According to HSE06 on r2SCAN geometries, an O atom (bonded to 2 In, 1 Ga and 1 Zn at 1.86 to 2.23 Å) in amorphous InGaZnO4 of low density (5.53 g/cm³) (defect-free, quenched sample 4) (remark: such values missed their lab check; a learned potential made the glass) has a ¹⁷O quadrupole coupling constant (C_Q) of -2.40 MHz.

According to LAK on r2SCAN geometries, an O atom (of a hydroxyl; neighbours Zn at 1.94 Å (which has 4 O), Zn at 2.10 Å (5 O), In at 2.21 Å (5 O); H at 1.060 Å; 1.06 Å from the defect) at interstitial H (charge -1; as a hydroxyl; nearest metals Zn at 2.1 Å, Zn at 2.3 Å, Ga at 2.3 Å, In at 2.7 Å and In at 3.0 Å) in amorphous In-Ga-Zn-O (In:Ga:Zn = 2:1:1) (remark: such values missed their lab check; a learned potential made the glass; it may ionize in a larger cell; metals trap two of the electrons, and in HSE06 such forms are almost never as stable as charge +1) has a ¹⁷O quadrupole coupling constant (C_Q) of 2.18 MHz and an asymmetry parameter of the nuclear quadrupole interaction of 0.75.

According to HSE06 on r2SCAN geometries, an O atom (bonded to 1 In, 1 Ga and 2 Zn; to 1 In, 1 Ga and 1 Zn without the defect; 2.85 Å from the defect) at an O vacancy (charge 0; the missing O was bonded to 2 Ga and 1 Zn; nearest metals Ga at 1.4 Å, Ga at 1.4 Å, Zn at 2.1 Å, In at 3.1 Å and Zn at 3.2 Å) in amorphous In-Ga-Zn-O (In:Ga:Zn = 1:1:2) (remark: such values missed their lab check; a learned potential made the glass) has a ¹⁷O quadrupole coupling constant (C_Q) of 2.39 MHz.

According to LAK on r2SCAN geometries, an O atom (bonded to 4 In at 2.07 to 2.33 Å) in amorphous In-Ga-Zn oxide (In:Ga:Zn = 3:1:1) (defect-free, quenched sample 1) (remark: such values missed their lab check; a learned potential made the glass) has a ¹⁷O quadrupole coupling constant (C_Q) of -1.66 MHz.